Relaxed structures from a DFT study of these cases:
- an O vacancy with added H near the interface of amorphous SiO2 on amorphous InGaZnO4
- an O vacancy near the interface of amorphous SiO2 on amorphous InGaZnO4

They can include metastable forms and reference structures, such as a clean host or a free molecule. Learned potentials proposed many of the starting structures, and made any amorphous part.

A periodic cell (Ga20HIn20O149Si35Zn20, charge +1), relaxed in r2SCAN:
245
Lattice="11 0 0 0 11 0 0 0 26.3236" pbc="T T T"
O 4.876 10.276 0.046
O 7.13 1.758 0.233
O 6.489 4.414 0.24
O 7.726 9.885 0.226
O 4.683 2.485 0.274
Si 9.402 10.052 0.254
O 1.56 7.446 0.531
Zn 0.388 5.769 0.605
Ga 6.417 0.121 0.749
Zn 9.125 2.064 0.677
O 2.209 2.63 0.818
O 2.232 10.489 0.847
O 9.805 0.382 1
O 9.463 5.963 0.957
In 5.409 5.984 1.122
O 10.105 8.833 1.075
O 6.728 7.511 1.154
In 8.707 7.513 1.978
Ga 0.904 8.627 1.967
O 8.982 3.264 2.14
In 1.863 1.006 2.212
Zn 2.654 3.964 2.332
O 0.902 4.799 2.329
O 6.065 10.804 2.492
O 4.215 5.252 2.617
Zn 4.609 9.393 2.719
Ga 10.577 3.621 2.942
O 2.666 8.421 2.858
O 5.955 2.785 3.098
O 10.862 7.445 3.147
O 0.721 10.22 3.136
O 0.377 2.012 3.298
Zn 7.82 2.449 3.448
O 3.497 10.909 3.354
O 3.073 2.516 3.542
O 8.141 8.555 3.681
Ga 5.513 4.423 3.79
Zn 3.593 6.976 3.803
O 6.936 5.593 3.874
Zn 7.385 10.288 3.889
In 5.012 1.179 4.035
Zn 0.645 5.905 4.098
O 5.103 8.156 4.204
Ga 2.22 9.836 4.18
O 8.53 0.827 4.261
O 10.234 4.478 4.582
In 10.621 0.589 4.657
O 2.388 6.042 4.921
Zn 6.794 7.387 4.853
In 9.889 8.195 4.861
Ga 2.547 2.169 5.279
O 6.1 10.819 5.275
O 1.735 0.52 5.411
O 4.731 4.54 5.444
O 7.22 3.101 5.537
In 8.274 4.921 5.461
O 2.668 8.96 5.707
O 8.523 6.939 5.837
O 10.627 9.821 5.788
O 4.269 1.868 5.954
Zn 4.987 9.27 5.987
O 0.172 6.948 6.093
O 10.108 1.815 6.335
O 1.833 3.538 6.328
Ga 3.137 4.954 6.312
In 7.933 1.238 6.392
Zn 10.824 3.619 6.391
Ga 1.863 7.52 6.553
Ga 5.592 3.457 6.748
O 6.184 7.917 6.943
O 9.42 4.758 7.311
In 1.99 10.455 7.28
O 3.008 6.381 7.442
O 8.186 10.444 7.398
Ga 10.015 6.576 7.548
O 6.136 1.788 7.632
O 6.607 4.877 7.606
O 4.219 10.109 7.605
Ga 4.505 0.922 7.711
Zn 10.045 9.799 7.664
O 3.994 3.892 7.909
Ga 7.504 8.803 7.878
O 2.731 1.254 8.181
O 1.533 8.582 8.171
O 9.208 8.083 8.26
Zn 10.35 1.622 8.39
Zn 5.666 6.581 8.371
O 8.484 2.206 8.458
Ga 2.376 3.016 8.469
O 0.318 10.964 8.494
Ga 7.948 4.015 8.625
O 0.536 3.216 8.768
O 0.378 6.104 8.782
Ga 6.803 1.465 9.436
In 2.288 6.941 9.418
O 4.349 7.61 9.494
O 6.856 9.103 9.592
O 5.017 0.699 9.706
Ga 10.773 4.638 9.696
In 4.767 9.586 9.785
O 6.612 3.301 9.923
Zn 4.823 4.084 9.867
O 8.941 4.895 9.935
Zn 0.922 9.648 10.028
O 3.118 3.017 10.251
O 6.295 6.105 10.401
O 3.492 5.536 10.585
O 2.841 10.11 10.755
O 7.671 0.7 10.858
In 8.361 9.638 10.923
O 10.309 10.344 10.874
In 3.142 1.115 11.008
O 1.391 7.993 11.082
Ga 7.932 5.85 11.222
O 0.549 4.966 11.338
Ga 4.793 6.719 11.315
O 9.776 2.525 11.42
Zn 2.371 4.253 11.55
O 8.972 7.305 11.656
In 7.747 2.651 11.837
Ga 10.585 0.907 11.851
O 1.282 1.614 11.985
O 4.788 8.507 12.024
O 5.713 2.509 12.342
In 0.153 6.907 12.354
Zn 10.574 3.839 12.629
O 7.618 4.644 12.583
In 2.72 8.929 12.742
O 7.604 9.489 12.852
O 3.614 1.111 13.078
O 4.604 5.725 13.057
O 9.939 0.068 13.428
O 2.219 6.87 13.38
Si 5.126 1.539 13.538
O 2.489 4.176 13.476
Ga 5.784 9.196 13.525
O 10.253 5.506 13.646
Zn 8.536 7.895 13.551
O 5.949 0.138 13.651
O 10.429 8.399 13.685
O 1.39 10.171 13.746
Zn 7.926 0.21 13.792
In 5.984 4.229 13.914
Si 3.157 5.635 13.888
In 1.92 2.043 14.017
O 8.236 2.119 14.03
Si 10.857 9.893 14.142
O 10.877 2.694 14.151
O 6.662 7.733 14.375
O 4.109 9.205 14.508
O 5.129 2.537 14.783
Si 9.49 2.564 14.995
Si 9.797 5.473 15.199
O 8.692 6.668 15.408
O 3.502 5.676 15.467
O 9.132 4.047 15.558
O 6.404 5.301 15.553
Si 7.038 6.74 15.618
O 10.404 10.028 15.707
O 2.118 2.035 15.997
O 0.09 5.725 16.121
Si 4.09 9.694 16.076
O 9.754 1.556 16.226
O 5.417 10.597 16.26
O 7.928 10.774 16.435
O 2.786 10.535 16.489
Si 9.535 0.01 16.647
O 4.448 3.747 17.037
Si 3.675 5.14 16.992
O 6.7 7.449 17.026
Si 2.509 1.009 17.148
O 4.255 8.471 17.107
Si 6.546 0.191 17.227
O 6.355 1.79 17.386
O 2.179 5.001 17.603
Si 0.653 5.512 17.609
Si 5.01 2.544 17.925
Si 5.316 7.519 17.869
O 3.829 1.438 18.011
O 4.543 6.114 17.959
O 1.317 0.89 18.237
O 9.943 10.753 18.177
O 0.565 6.956 18.34
O 10.736 4.459 18.423
O 6.504 10.537 18.71
Si 10.954 0.681 19.045
O 10.14 2.052 19.302
O 5.786 8.081 19.324
O 5.416 3.141 19.39
O 2.593 8.104 19.6
Si 10.476 3.557 19.727
Si 1.163 7.353 19.771
Si 5.907 9.611 19.885
O 4.376 9.964 20.306
O 3.205 4.106 20.411
O 0.27 0.009 20.468
O 0.172 8.37 20.547
Si 4.785 3.93 20.632
O 9.265 4.192 20.606
O 0.755 3.488 20.714
O 1.363 6.03 20.676
Si 3.344 8.844 20.838
O 5.378 5.426 20.865
Si 1.855 4.57 21.14
O 6.777 9.783 21.233
Si 0.629 9.713 21.339
O 4.03 7.672 21.731
O 2.207 9.612 21.692
O 5.038 3.09 21.998
Si 5.062 6.477 22.057
Si 8.859 4.116 22.154
O 7.663 3.053 22.329
O 6.465 7.174 22.414
O 2.061 4.614 22.743
O 8.467 5.573 22.727
O 10.876 9.818 22.744
Si 6.817 10.414 22.737
O 6.135 0.883 22.752
Si 6.249 2.473 22.848
O 8.398 10.698 23.048
O 10.119 3.653 23.094
Si 7.806 6.945 23.245
O 8.902 8.123 23.175
O 4.467 5.616 23.327
Si 9.491 9.603 23.494
Si 3.035 5.093 23.924
O 6.175 9.49 23.874
O 6.128 2.95 24.405
H 10.155 1.501 24.68
Si 10.271 3.815 24.696
O 2.439 6.41 24.677
O 7.382 6.792 24.828
O 3.23 3.796 24.918
O 9.86 9.879 25.039
O 2.883 9.113 25.121
O 3.113 0.976 25.197
O 10.217 2.249 25.289
O 0.437 4.615 25.382
In 6.197 8.472 25.62
In 8.374 5.13 25.748
Si 2.762 7.592 25.732
Si 3.208 2.477 25.874
Si 3.26 10.495 25.931
Si 6.11 2.921 26.004
O 4.313 7.31 26.26

A periodic cell (Ga20HIn20O149Si35Zn20, charge +1), relaxed in r2SCAN:
245
Lattice="11 0 0 0 11 0 0 0 26.3236" pbc="T T T"
O 4.861 10.252 0.073
O 7.134 1.746 0.236
O 6.468 4.402 0.24
O 7.704 9.838 0.202
O 4.68 2.476 0.286
Si 9.38 10.055 0.272
O 1.55 7.431 0.501
Zn 9.226 2.073 0.616
Ga 6.439 0.108 0.748
O 2.211 2.638 0.812
Zn 0.318 5.864 0.762
O 2.199 10.473 0.833
O 9.404 5.962 0.948
O 9.661 0.342 1.135
In 5.395 5.968 1.128
O 6.685 7.512 1.147
O 10.102 8.815 1.066
In 8.657 7.533 1.953
Ga 0.901 8.65 1.955
O 8.973 3.248 2.139
In 1.857 1.004 2.199
Zn 2.654 3.955 2.332
O 0.884 4.772 2.316
O 6.075 10.799 2.492
O 4.205 5.238 2.622
Zn 4.621 9.389 2.702
O 2.662 8.415 2.836
Ga 10.557 3.591 2.945
O 5.948 2.772 3.103
O 10.877 7.418 3.117
O 0.719 10.215 3.133
O 0.384 2 3.307
O 3.494 10.902 3.33
Zn 7.811 2.396 3.385
O 3.067 2.506 3.539
O 8.134 8.548 3.677
Ga 5.512 4.41 3.794
Zn 3.586 6.976 3.8
O 6.927 5.589 3.865
Zn 7.382 10.282 3.897
In 5.004 1.167 4.035
Zn 0.638 5.887 4.114
O 5.099 8.148 4.191
Ga 2.224 9.832 4.17
O 8.518 0.822 4.279
O 10.242 4.463 4.583
In 10.612 0.577 4.653
In 9.893 8.176 4.831
O 2.388 6.024 4.909
Zn 6.787 7.375 4.858
Ga 2.536 2.159 5.275
O 6.084 10.804 5.273
O 1.734 0.503 5.406
O 4.727 4.534 5.446
In 8.277 4.902 5.434
O 7.201 3.104 5.555
O 2.672 8.947 5.694
O 8.53 6.919 5.819
O 10.62 9.801 5.769
O 4.257 1.856 5.951
Zn 4.976 9.26 5.982
O 0.172 6.938 6.077
O 10.108 1.802 6.337
O 1.827 3.529 6.326
Ga 3.133 4.944 6.31
In 7.93 1.246 6.395
Zn 10.819 3.607 6.405
Ga 1.859 7.515 6.548
Ga 5.593 3.458 6.752
O 6.184 7.913 6.932
O 9.406 4.75 7.303
In 1.987 10.448 7.276
O 3.002 6.374 7.434
O 8.185 10.444 7.389
Ga 10.002 6.568 7.528
O 6.126 1.783 7.635
O 6.59 4.882 7.623
Zn 10.042 9.788 7.645
O 4.211 10.102 7.604
Ga 4.496 0.918 7.705
O 3.984 3.884 7.906
Ga 7.499 8.806 7.87
O 2.723 1.246 8.182
O 9.2 8.075 8.243
O 1.528 8.575 8.16
Zn 10.341 1.61 8.394
Zn 5.664 6.58 8.371
O 8.477 2.206 8.458
Ga 2.368 3.009 8.466
O 0.31 10.951 8.486
Ga 7.941 4.016 8.622
O 0.526 3.212 8.763
O 0.37 6.099 8.765
Ga 6.792 1.465 9.437
In 2.282 6.936 9.411
O 4.345 7.607 9.487
O 6.852 9.106 9.584
O 5.008 0.695 9.709
Ga 10.767 4.639 9.689
In 4.76 9.584 9.783
O 6.605 3.3 9.925
Zn 4.816 4.082 9.86
O 8.937 4.894 9.933
Zn 0.914 9.647 10.025
O 3.11 3.015 10.248
O 6.296 6.112 10.406
O 3.489 5.535 10.581
O 2.833 10.107 10.753
O 7.665 0.702 10.856
In 8.356 9.643 10.915
O 10.305 10.348 10.874
In 3.139 1.114 11.007
O 1.385 7.989 11.073
Ga 7.931 5.851 11.222
O 0.543 4.967 11.332
Ga 4.79 6.718 11.313
O 9.774 2.525 11.422
Zn 2.366 4.253 11.546
O 8.975 7.303 11.656
In 7.745 2.654 11.834
Ga 10.583 0.908 11.854
O 1.28 1.614 11.985
O 4.785 8.508 12.019
O 5.713 2.514 12.345
In 0.15 6.908 12.352
Zn 10.572 3.841 12.628
O 7.622 4.646 12.585
In 2.717 8.93 12.738
O 7.602 9.49 12.845
O 3.614 1.113 13.075
O 4.603 5.726 13.056
O 9.937 0.068 13.43
O 2.218 6.872 13.376
Si 5.124 1.542 13.538
O 2.486 4.179 13.472
Zn 8.535 7.899 13.547
Ga 5.782 9.198 13.519
O 5.949 0.14 13.646
O 10.263 5.506 13.653
O 10.428 8.4 13.687
O 1.389 10.17 13.744
Zn 7.925 0.212 13.785
In 5.984 4.23 13.914
Si 3.155 5.636 13.886
In 1.919 2.047 14.014
O 8.235 2.12 14.031
Si 10.857 9.893 14.143
O 10.876 2.694 14.151
O 6.662 7.736 14.37
O 4.11 9.206 14.505
O 5.126 2.538 14.784
Si 9.489 2.564 14.995
Si 9.797 5.474 15.203
O 8.69 6.669 15.405
O 3.5 5.676 15.464
O 9.132 4.048 15.559
O 6.4 5.306 15.553
Si 7.037 6.744 15.614
O 10.409 10.031 15.71
O 2.127 2.048 15.993
O 0.082 5.728 16.136
Si 4.093 9.701 16.07
O 9.755 1.558 16.228
O 5.423 10.601 16.251
O 7.933 10.773 16.443
O 2.79 10.546 16.479
Si 9.54 0.012 16.651
O 4.452 3.755 17.043
Si 3.677 5.147 16.991
O 6.7 7.458 17.021
Si 2.515 1.018 17.141
O 4.253 8.482 17.108
Si 6.548 0.194 17.223
O 6.361 1.794 17.377
O 2.182 5.013 17.605
Si 0.653 5.513 17.621
Si 5.017 2.546 17.921
Si 5.317 7.529 17.866
O 3.836 1.441 18.006
O 4.545 6.123 17.956
O 1.322 0.901 18.227
O 9.953 10.755 18.181
O 10.753 4.448 18.438
O 0.556 6.951 18.362
O 6.492 10.546 18.706
Si 10.97 0.677 19.049
O 10.156 2.046 19.323
O 5.786 8.088 19.322
O 5.427 3.134 19.39
O 2.589 8.098 19.613
Si 10.492 3.55 19.745
Si 1.155 7.356 19.789
Si 5.904 9.618 19.885
O 4.371 9.961 20.314
O 3.223 4.137 20.389
O 0.308 -0.001 20.462
Si 4.8 3.935 20.624
O 9.282 4.189 20.62
O 0.169 8.37 20.572
O 0.776 3.488 20.731
O 1.356 6.035 20.704
Si 3.346 8.837 20.848
O 5.41 5.425 20.857
Si 1.876 4.577 21.133
O 6.779 9.796 21.226
Si 0.635 9.716 21.36
O 4.047 7.66 21.73
O 2.212 9.588 21.72
O 5.021 3.107 22.004
Si 5.115 6.494 22.034
Si 8.866 4.136 22.166
O 7.638 3.112 22.341
O 6.514 7.201 22.368
O 6.134 0.9 22.723
O 2.122 4.622 22.74
O 8.517 5.614 22.722
Si 6.808 10.426 22.733
O 10.877 9.844 22.756
Si 6.24 2.487 22.851
O 10.115 3.662 23.114
O 8.378 10.707 23.067
Si 7.835 6.977 23.239
O 8.924 8.157 23.222
O 4.552 5.635 23.335
Si 9.5 9.655 23.528
Si 3.135 5.08 23.899
O 6.128 9.506 23.855
O 6.101 2.938 24.412
H 0.72 5.502 24.57
O 2.437 6.382 24.634
Si 10.191 3.745 24.725
O 7.352 6.8 24.805
O 3.236 3.799 24.921
O 2.884 9.095 25.115
O 9.873 9.902 25.072
O 3.126 0.964 25.203
O 0.333 4.895 25.22
O 10.419 2.42 25.525
In 6.174 8.473 25.598
In 8.32 5.124 25.721
Si 2.761 7.573 25.712
Si 3.214 2.463 25.876
Si 3.253 10.48 25.933
Si 6.111 2.897 26.014
O 4.3 7.261 26.225

A periodic cell (Ga20HIn20O149Si35Zn20, charge +1), relaxed in r2SCAN:
245
Lattice="11 0 0 0 11 0 0 0 26.3236" pbc="T T T"
O 4.84 10.303 0.035
O 7.127 1.771 0.249
O 6.464 4.425 0.23
O 7.66 9.912 0.171
Si 9.303 9.947 0.22
O 4.687 2.466 0.264
Zn 9.136 2.231 0.511
O 1.506 7.462 0.515
Zn 0.344 5.731 0.58
Ga 6.361 0.159 0.736
O 2.241 2.681 0.829
O 2.225 10.553 0.849
O 9.627 0.35 1.049
In 5.366 5.985 1.044
O 9.425 5.951 0.95
O 6.632 7.566 1.179
O 10.002 8.841 1.158
H 10.234 0.25 1.799
In 8.608 7.432 2.003
Ga 0.892 8.557 1.994
O 8.969 3.217 2.141
In 1.99 1.061 2.232
Zn 2.669 4.01 2.321
O 0.884 4.775 2.325
O 6.078 10.793 2.489
O 4.234 5.266 2.612
Zn 4.641 9.364 2.713
O 2.682 8.41 2.846
Ga 10.578 3.569 2.912
O 0.287 1.882 3.14
O 5.946 2.772 3.107
O 0.696 10.181 3.098
O 10.873 7.399 3.157
Zn 7.815 2.404 3.422
O 3.523 10.896 3.367
O 3.029 2.538 3.557
O 8.133 8.519 3.705
Ga 5.535 4.431 3.773
Zn 3.613 6.97 3.807
O 6.968 5.59 3.882
Zn 7.395 10.258 3.89
In 5.046 1.157 4.056
Zn 0.651 5.855 4.106
Ga 2.213 9.821 4.146
O 8.551 0.794 4.248
O 5.113 8.154 4.234
O 10.266 4.402 4.579
In 10.642 0.59 4.696
O 2.403 6.024 4.912
Zn 6.802 7.362 4.905
In 9.905 8.175 4.852
Ga 2.575 2.168 5.31
O 6.135 10.808 5.29
O 1.737 0.527 5.388
O 4.749 4.528 5.433
In 8.311 4.88 5.44
O 7.23 3.076 5.538
O 2.65 8.963 5.688
O 8.561 6.898 5.848
O 10.644 9.8 5.787
O 4.292 1.854 5.949
Zn 4.999 9.261 5.995
O 0.186 6.922 6.08
O 1.849 3.538 6.343
Ga 3.162 4.955 6.312
In 7.934 1.216 6.394
O 10.111 1.801 6.35
Zn 10.842 3.601 6.43
Ga 1.869 7.511 6.543
Ga 5.612 3.452 6.745
O 6.209 7.907 6.949
O 9.425 4.733 7.311
In 1.996 10.443 7.266
O 3.031 6.388 7.432
O 8.21 10.431 7.404
Ga 10.009 6.559 7.526
O 6.142 1.778 7.636
O 6.613 4.87 7.609
O 4.222 10.1 7.601
Ga 4.512 0.913 7.725
Zn 10.067 9.77 7.669
O 4.005 3.886 7.903
Ga 7.519 8.799 7.897
O 2.731 1.255 8.143
O 1.533 8.572 8.156
O 9.218 8.066 8.262
Zn 10.345 1.601 8.416
Zn 5.673 6.574 8.38
O 8.487 2.195 8.466
Ga 2.379 3.013 8.463
O 0.331 10.953 8.491
Ga 7.953 4.007 8.627
O 0.534 3.207 8.764
O 0.387 6.089 8.759
Ga 6.806 1.464 9.442
In 2.288 6.94 9.409
O 4.35 7.611 9.494
O 6.863 9.108 9.604
O 5.012 0.696 9.707
Ga 10.774 4.638 9.69
In 4.771 9.583 9.803
O 6.614 3.299 9.926
Zn 4.825 4.081 9.864
O 8.944 4.902 9.93
Zn 0.922 9.656 10.034
O 3.115 3.012 10.243
O 6.295 6.107 10.401
O 3.492 5.532 10.577
O 2.839 10.115 10.759
O 7.662 0.7 10.866
In 8.362 9.646 10.946
O 10.308 10.362 10.872
In 3.14 1.119 11.025
O 1.388 7.995 11.072
Ga 7.933 5.851 11.221
O 0.546 4.971 11.333
Ga 4.79 6.719 11.315
O 9.771 2.531 11.421
Zn 2.368 4.253 11.544
O 8.968 7.309 11.66
In 7.742 2.646 11.849
Ga 10.583 0.918 11.863
O 1.28 1.626 11.991
O 4.789 8.512 12.021
O 5.703 2.514 12.34
In 0.152 6.914 12.352
Zn 10.566 3.851 12.627
O 7.618 4.645 12.582
In 2.718 8.934 12.747
O 7.608 9.493 12.874
O 3.608 1.116 13.089
O 4.601 5.73 13.054
O 9.933 0.073 13.432
O 2.217 6.876 13.373
Si 5.122 1.544 13.541
O 2.486 4.182 13.47
Ga 5.781 9.201 13.528
O 5.947 0.144 13.646
Zn 8.533 7.891 13.56
O 10.257 5.516 13.651
O 10.428 8.406 13.684
O 1.385 10.177 13.743
Zn 7.921 0.209 13.838
In 5.982 4.235 13.915
Si 3.153 5.64 13.886
In 1.916 2.057 14.027
O 8.232 2.125 14.036
O 10.871 2.704 14.147
Si 10.854 9.899 14.145
O 6.644 7.727 14.369
O 4.104 9.216 14.505
O 5.13 2.543 14.784
Si 9.487 2.576 14.997
Si 9.794 5.485 15.204
O 8.681 6.678 15.399
O 3.495 5.682 15.463
O 9.129 4.058 15.557
O 6.402 5.301 15.557
Si 7.027 6.744 15.617
O 10.402 10.036 15.71
O 2.111 2.052 16.005
O 0.076 5.745 16.134
Si 4.085 9.707 16.074
O 9.759 1.567 16.224
O 5.417 10.604 16.252
O 7.925 10.795 16.416
O 2.784 10.555 16.484
Si 9.534 0.023 16.648
O 4.438 3.756 17.032
Si 3.663 5.148 16.992
O 6.689 7.458 17.021
O 4.245 8.482 17.103
Si 6.543 0.203 17.221
Si 2.503 1.024 17.156
O 6.348 1.8 17.38
O 2.166 5.01 17.599
Si 0.642 5.528 17.624
Si 5.007 2.559 17.927
Si 5.305 7.53 17.868
O 3.825 1.452 18.016
O 4.532 6.125 17.954
O 1.308 0.895 18.238
O 9.931 10.769 18.18
O 10.723 4.479 18.437
O 0.568 6.973 18.353
O 6.509 10.543 18.699
Si 10.944 0.696 19.052
O 10.134 2.07 19.302
O 5.778 8.094 19.318
O 5.425 3.168 19.381
O 2.595 8.123 19.608
Si 10.471 3.572 19.745
Si 1.169 7.366 19.785
Si 5.907 9.623 19.88
O 4.378 9.988 20.299
O 3.211 4.106 20.399
O 0.257 0.016 20.47
Si 4.792 3.952 20.628
O 9.28 4.207 20.642
O 0.179 8.379 20.567
O 0.768 3.49 20.705
O 1.379 6.036 20.678
Si 3.344 8.873 20.842
O 5.36 5.458 20.861
Si 1.865 4.572 21.135
O 6.782 9.788 21.224
Si 0.626 9.731 21.351
O 4.038 7.709 21.739
O 2.208 9.643 21.695
O 5.059 3.119 21.992
Si 5.062 6.505 22.06
Si 8.891 4.115 22.2
O 7.683 3.058 22.347
O 6.472 7.185 22.414
O 6.129 0.894 22.715
O 2.081 4.611 22.736
Si 6.797 10.421 22.731
Si 6.264 2.481 22.839
O 8.463 5.572 22.761
O 10.871 9.833 22.755
O 10.153 3.667 23.117
O 8.367 10.686 23.088
O 8.904 8.13 23.171
O 4.463 5.657 23.337
Si 7.808 6.954 23.256
Si 9.485 9.613 23.496
O 6.099 9.512 23.85
Si 3.025 5.13 23.921
O 6.109 2.935 24.399
O 2.406 6.455 24.644
Si 10.36 3.658 24.729
O 7.369 6.828 24.843
O 3.247 3.855 24.941
O 2.828 9.156 25.121
O 9.858 9.805 25.066
O 3.091 1.019 25.177
O 0.434 4.662 25.33
O 10.249 2.202 25.352
In 6.135 8.482 25.585
In 8.398 5.095 25.674
Si 2.708 7.628 25.71
Si 3.21 2.513 25.863
Si 3.227 10.542 25.913
Si 6.11 2.928 25.994
O 4.257 7.343 26.242

A periodic cell (Ga20HIn20O149Si35Zn20, charge +1), relaxed in r2SCAN:
245
Lattice="11 0 0 0 11 0 0 0 26.3236" pbc="T T T"
O 7.679 9.819 0.134
O 7.153 1.785 0.181
O 6.445 4.406 0.226
O 4.674 2.454 0.262
Si 9.339 10.005 0.282
Zn 9.281 2.056 0.466
Zn 0.325 5.769 0.548
O 1.462 7.504 0.459
Ga 6.488 0.141 0.668
O 2.213 2.609 0.848
O 2.469 10.517 0.858
O 9.416 5.925 0.995
In 5.328 5.969 0.992
O 9.586 0.321 1.117
O 6.605 7.53 1.191
O 9.964 8.778 1.173
H 2.762 9.821 1.489
O 9.014 3.203 2.037
In 8.546 7.406 2.036
Ga 0.668 8.495 2.031
In 1.866 1.071 2.278
Zn 2.643 3.981 2.339
O 0.896 4.823 2.318
O 6.22 10.954 2.446
O 4.209 5.245 2.581
O 2.415 8.372 2.818
Ga 10.545 3.647 2.885
O 5.981 2.825 3.125
O 0.718 10.289 3.058
Zn 7.829 2.342 3.223
O 10.696 7.373 3.219
Zn 5.09 9.501 3.156
O 0.378 2.069 3.334
O 3.54 10.818 3.254
O 3.085 2.493 3.55
Zn 3.478 6.947 3.619
O 8.044 8.537 3.746
Ga 5.547 4.485 3.765
O 6.999 5.613 3.871
In 4.977 1.223 3.976
Zn 7.484 10.346 3.952
Zn 0.6 5.885 4.132
Ga 2.218 9.8 4.106
O 5.019 7.946 4.22
O 8.519 0.899 4.344
In 10.64 0.609 4.644
O 10.216 4.454 4.571
O 2.359 6.064 4.9
Zn 6.747 7.348 4.943
In 9.803 8.202 4.919
O 5.82 10.546 5.002
Ga 2.573 2.174 5.318
O 1.776 0.517 5.36
O 4.751 4.563 5.423
In 8.293 4.901 5.45
O 7.199 3.131 5.633
O 2.676 8.964 5.673
O 10.694 9.817 5.741
O 4.32 1.875 5.939
O 8.5 6.914 5.923
Zn 4.828 9.147 6.038
O 0.142 6.955 6.099
O 1.858 3.568 6.314
Ga 3.158 4.991 6.271
O 10.203 1.823 6.368
Zn 10.853 3.652 6.396
In 8.063 1.38 6.481
Ga 1.844 7.522 6.52
Ga 5.603 3.466 6.747
O 6.15 7.911 6.954
O 8.18 10.4 7.122
In 1.968 10.463 7.246
O 9.425 4.753 7.324
O 2.993 6.393 7.424
Ga 9.976 6.597 7.555
Zn 10.031 9.831 7.611
O 4.184 10.112 7.638
Ga 4.497 0.922 7.705
O 6.157 1.735 7.652
O 6.588 4.894 7.655
Ga 7.484 8.845 7.833
O 4.013 3.901 7.899
O 2.71 1.29 8.09
O 1.53 8.593 8.139
O 9.189 8.138 8.258
Zn 5.678 6.578 8.401
Zn 10.407 1.657 8.454
O 8.521 2.223 8.489
Ga 2.394 3.044 8.46
O 0.304 10.962 8.483
Ga 7.946 4.03 8.642
O 0.558 3.259 8.773
O 0.351 6.146 8.79
In 2.282 6.962 9.4
Ga 6.741 1.474 9.477
O 4.346 7.623 9.493
O 6.854 9.227 9.534
O 4.96 0.725 9.725
Ga 10.77 4.673 9.698
In 4.742 9.602 9.798
O 6.606 3.311 9.932
Zn 4.819 4.098 9.856
O 8.938 4.914 9.947
Zn 0.906 9.658 10.024
O 3.114 3.022 10.243
O 6.304 6.15 10.42
O 3.491 5.545 10.57
O 2.816 10.128 10.761
O 7.653 0.715 10.862
In 8.354 9.653 10.925
O 10.301 10.374 10.872
In 3.13 1.132 11.04
O 1.383 8.003 11.07
Ga 7.933 5.866 11.24
O 0.546 4.981 11.342
Ga 4.782 6.732 11.321
O 9.775 2.536 11.426
Zn 2.368 4.265 11.543
O 8.97 7.326 11.659
Ga 10.582 0.921 11.874
In 7.749 2.655 11.858
O 1.276 1.64 12.002
O 4.782 8.528 12.015
O 5.705 2.512 12.34
In 0.152 6.921 12.358
Zn 10.576 3.853 12.636
O 7.613 4.652 12.589
In 2.711 8.945 12.744
O 7.599 9.501 12.852
O 3.606 1.12 13.099
O 4.595 5.739 13.053
O 9.927 0.074 13.438
O 2.214 6.884 13.373
Si 5.123 1.548 13.543
O 2.484 4.189 13.47
Ga 5.776 9.207 13.527
Zn 8.533 7.911 13.559
O 5.945 0.147 13.653
O 10.255 5.52 13.657
O 10.428 8.411 13.69
O 1.382 10.187 13.742
Zn 7.919 0.21 13.835
In 5.975 4.242 13.918
Si 3.148 5.648 13.889
In 1.916 2.065 14.041
O 8.231 2.126 14.038
O 10.868 2.704 14.157
Si 10.854 9.904 14.151
O 6.652 7.74 14.366
O 4.1 9.21 14.504
O 5.128 2.55 14.784
Si 9.483 2.576 15.005
Si 9.791 5.488 15.21
O 8.681 6.683 15.404
O 3.492 5.687 15.464
O 9.122 4.061 15.559
O 6.397 5.314 15.553
Si 7.027 6.754 15.617
O 10.409 10.04 15.715
O 2.097 2.049 16.02
O 0.071 5.742 16.146
Si 4.084 9.699 16.075
O 9.749 1.566 16.233
O 5.423 10.585 16.251
O 7.929 10.78 16.426
O 2.787 10.555 16.477
Si 9.536 0.019 16.658
O 4.44 3.752 17.017
Si 3.663 5.143 16.991
O 6.681 7.467 17.018
O 4.233 8.475 17.106
Si 6.543 0.19 17.224
Si 2.504 1.016 17.163
O 6.35 1.789 17.362
O 2.167 4.993 17.594
Si 0.644 5.514 17.633
Si 5.014 2.556 17.911
Si 5.3 7.528 17.871
O 3.832 1.449 18.01
O 4.533 6.119 17.954
O 9.94 10.753 18.185
O 1.321 0.87 18.255
O 10.726 4.461 18.443
O 0.585 6.955 18.367
O 6.497 10.541 18.705
Si 10.956 0.668 19.067
O 10.146 2.043 19.306
O 5.778 8.089 19.32
O 5.444 3.172 19.356
O 2.614 8.101 19.634
Si 10.477 3.547 19.748
Si 1.186 7.343 19.802
Si 5.918 9.613 19.894
O 4.393 9.967 20.34
O 3.222 4.079 20.386
O 0.265 10.983 20.483
Si 4.804 3.931 20.615
O 9.281 4.169 20.647
O 0.191 8.349 20.584
O 0.779 3.465 20.701
O 1.396 6.01 20.688
O 5.365 5.434 20.871
Si 3.358 8.847 20.874
Si 1.879 4.54 21.132
O 6.82 9.778 21.219
Si 0.628 9.701 21.376
O 2.213 9.612 21.722
O 4.057 7.68 21.765
O 5.074 3.066 21.956
Si 5.08 6.472 22.081
Si 8.906 4.081 22.209
O 7.694 3.029 22.373
O 6.498 7.135 22.434
O 6.149 0.859 22.743
O 2.1 4.564 22.734
Si 6.816 10.38 22.742
Si 6.266 2.45 22.837
O 8.496 5.541 22.768
O 10.869 9.798 22.775
O 10.176 3.634 23.112
O 8.915 8.093 23.238
O 8.374 10.637 23.15
O 4.473 5.612 23.35
Si 7.831 6.904 23.288
Si 9.508 9.576 23.567
O 6.079 9.446 23.813
Si 3.02 5.114 23.921
O 6.045 2.935 24.378
O 2.409 6.467 24.598
Si 10.419 3.659 24.719
O 7.373 6.748 24.866
O 3.203 3.857 24.982
O 2.853 9.163 25.073
O 9.913 9.776 25.119
O 3.06 1.008 25.171
O 0.434 4.747 25.28
O 10.459 2.211 25.351
In 6.202 8.444 25.572
In 8.421 5.012 25.73
Si 2.687 7.627 25.68
Si 3.393 10.529 25.773
Si 3.195 2.502 25.881
Si 6.099 2.914 25.974
O 4.227 7.355 26.235
O 4.955 10.336 26.225
